r²SCAN gives Lu2Mo3O12 (C2/c) a bulk modulus of 85 GPa.
r²SCAN predicts that LaY2In2 intermetallic (P4/mbm) has a bulk modulus of 52 GPa.
r²SCAN gives MgZr6Al (P4/mmm) a bulk modulus of 91 GPa.
r²SCAN gives YFe3 intermetallic (P6_3/mmc) a bulk modulus of 111 GPa.